First-principles data

The (112̄0) surface plane of Hg1 Mg2 Se5 Zn2 in R3m (6.2 Å thick film) was studied in DFT-HSE06, where its E_vac − E_VBM equals 6.22 eV.
The (101) surface plane of Al3 Ru2 in I4/mmm (9.0 Å thick film) was studied in DFT-PBEsol, where its D(E) averaged from about 0.2 eV below to about 0.2 eV above EF equals 0.444 states/eV per atom.
The (010) surface plane of As4 Ga1 In4 Sb1 in Cm (8.6 Å thick film) was studied in DFT-PBEsol, where its E_vac − E_VBM equals 4.85 eV.
Within DFT-HSE06, a palladium-for-platinum substitution (Pd_Pt) in L12-ordered CoPt₃ (on 1 of 24 sublattice sites) is found to have a D(E) averaged from about 0.4 eV below to about 0.4 eV above EF of 0.560 states/eV per atom, a near-EF spin polarization of -4.82 %, a total spin magnetic moment of the cell of 25.2 μB and a maximum site-projected spin moment of 2.489 μB.
The (101) surface plane of Al1 Nb5 Sn2 in I4/mcm (11.6 Å thick film) was studied in HISS (remark: doubtful: it includes the strain energy of another functional's geometry), where its E_surf equals 2.07 J/m².
Within DFT-r2SCAN, Ge1 Hf1 Si1 Ta2 in Pmc2₁ is found to have a volume of 16.6 A^3/atom.
Within DFT-r2SCAN, As7 Ge4 Si1 Zn4 in P1 (closely spaced impurity pair) is found to have a calculated largest energy gap near the Fermi level of 0.482 eV and a calculated E_LUMO − E_HOMO of 0.000 eV.
Within r²SCAN-L, an atomically thin sheet of Nb2 Se1 in P4/nmm (number of layers: 2) is found to have an E_vac − EF of 3.95 eV.
Within DFT (LDA), Al5 Au1 Ni2 in P2 is found to have a D(E) averaged from about 0.4 eV below to about 0.4 eV above EF of 0.317 states/eV per atom.
Within HISS+SOC, the (112̄0) surface plane of O6 Sn1 Sr1 Te1 in P312 (5.3 Å thick film) is found to have an E_vac − E_VBM of 7.96 eV.
The (001) surface of PdHg in P213 (13.0 Å film) was studied in SevenNet-l3i5 (machine-learned potential), where its E_surf equals 0.48 J/m².
A titanium-for-tantalum substitution (Ti_Ta) in Al2 Ta1 in Pnma (on 1 of 8 sublattice sites) was studied in HSE12s, where its D(E) averaged from about 0.4 eV below to about 0.4 eV above EF equals 0.315 states/eV per atom.